Calculations on tetragonal InCd6 in P4/mmm with DFT (r2SCAN) yield a net magnetization of 0.00 μB per atom.
Calculations on cubic double perovskite WMgBa2O6 with r²SCAN0 yield a net magnetization of 0.00 μB per atom.